{"compound": "Ta2W2CN3", "space_group": "Cmm2", "system": "Nb substituting for W, 1 in 8", "method": "PET-MAD-S 1.6 (machine-learned potential)", "substitutional energy [eV]": -2.11}
{"compound": "RuAl2", "space_group": "I4/mmm", "system": "Ag on the Ru site, biaxial ε_∥ = -0.5% on (001), doping level 1/9", "method": "rVV10", "remark": "doubtful: it includes the strain energy of another functional's geometry", "substitutional energy [eV]": 2.81}
{"compound": "Ga2AlN3", "space_group": "P3m1", "system": "C on the N site (next to 3 Al and 1 Ga), substituted fraction x = 1/12", "method": "r²SCAN", "remark": "doubtful: it includes the strain energy of another functional's geometry", "substitutional energy [eV]": 4.50}
{"compound": "SnSi4C5", "space_group": "R3m", "system": "In on the Si site (site 3 of 4), substituted fraction x = 1/16", "method": "r²SCAN+rVV10", "remark": "doubtful: it includes the strain energy of another functional's geometry", "substitutional energy [eV]": 3.62}
{"compound": "Ni3TeO6 (nickel orthotellurate)", "space_group": "R3", "system": "N on the O site (site 2 of 2), substituted fraction x = 1/24", "method": "r²SCAN", "remark": "not the ground state; doubtful: it includes the strain energy of another functional's geometry", "substitutional energy [eV]": 3.75}
{"compound": "RhCuAl4", "space_group": "I422", "system": "Au on the Rh site, substituted fraction x = 1/4", "method": "rSCAN", "remark": "doubtful: it includes the strain energy of another functional's geometry", "substitutional energy [eV]": 1.69}
{"compound": "LaAuAl3", "space_group": "I4mm", "system": "Zn substituting for Al (4-fold site), 1 in 15", "method": "PBEsol", "substitutional energy [eV]": 0.50}
{"compound": "RuPtAl2", "space_group": "Fm-3m", "system": "Au on the Pt site, substituted fraction x = 1/8", "method": "SevenNet-l3i5 (machine-learned potential)", "substitutional energy [eV]": 1.59}